Computed values

Mg_Ga+H near the a-SiO2/a-InGaZnO4 interface (model 2), distance from interface 1 into the amorphous InGaZnO4: 3.9 Å by TASK (remark: one site in one model; one charge is only metastable; the glass itself may hold the carrier; involves a charge at which the stack's own anions bond to each other; the same calculation in HSE06 missed its lab check) => transition level above valence band of amorphous InGaZnO4 (+2/+1) -0.02 eV, transition level above valence band of amorphous InGaZnO4 (+2/0) -0.10 eV